Computed values

compound  space group  case  theory  remark  result
PdAl3Bi3  I4mm  -  DFT (PBEsol)  doubtful  electronic density of states near the Fermi level (within about 0.2 eV) 0.551 states/eV per atom
mercurous fluoride (HgF)  P63mc  -  rev-vdW-DF2  -  electronic density of states near the Fermi level (within about 0.2 eV) 0.295 states/eV per atom; mean Fermi velocity ⟨vF⟩ 6.668 10⁵ m/s; energy difference ΔE with respect to the I4/mmm phase 316.9 meV per atom
Ru3Co3Ni  I4mm  -4.5% (001) biaxial strain, out-of-plane dimension fixed  DFT (r2SCAN)  -  electronic density of states near the Fermi level (within about 0.2 eV) 1.093 states/eV per atom; largest atomic spin magnetic moment 1.894 μ_B
Mg3MnN2O  P4/mmm  -  DFT (r2SCAN)  -  electronic density of states near the Fermi level (within about 0.2 eV) 0.215 states/eV per atom; spin polarization near the Fermi level 40.04 %; Hill shear modulus 95.39 GPa; isotropic Young's modulus in the Voigt–Reuss–Hill (VRH) scheme 230.3 GPa; single-crystal elastic constant C11 251.4 GPa; single-crystal elastic constant C12 46.69 GPa
Hf4AuZnC2  P-6m2  -  TM  -  electronic density of states near the Fermi level (within about 0.2 eV) 0.575 states/eV per atom
VMoSiC3  P3m1  -  HSE12s  -  electronic density of states near the Fermi level (within about 0.2 eV) 0.357 states/eV per atom
RbHfBr3  P63/mmc  -  MN15-L  -  electronic density of states near the Fermi level (within about 0.2 eV) 0.450 states/eV per atom
AuAg2Sn2  Pmma  -  DFT (r2SCAN)  -  electronic density of states near the Fermi level (within about 0.2 eV) 0.316 states/eV per atom
Fe2Pt3Co2  C2/m  -  DFT (r2SCAN)  -  electronic density of states near the Fermi level (within about 0.2 eV) 0.765 states/eV per atom; spin polarization near the Fermi level -63.85 %; largest atomic spin magnetic moment 3.166 μ_B
Co4AgCu  Amm2  -  WC  -  electronic density of states near the Fermi level (within about 0.2 eV) 1.032 states/eV per atom; spin polarization near the Fermi level -68.72 %; largest atomic spin magnetic moment 1.759 μ_B
In3S4  P-43m  -  HSE12s  -  electronic density of states near the Fermi level (within about 0.2 eV) 0.302 states/eV per atom; energy difference ΔE with respect to the Fd-3m phase 45.96 meV per atom
Ti3CoPd2Ge3  Amm2  -  DFT (r2SCAN)  -  electronic density of states near the Fermi level (within about 0.2 eV) 0.756 states/eV per atom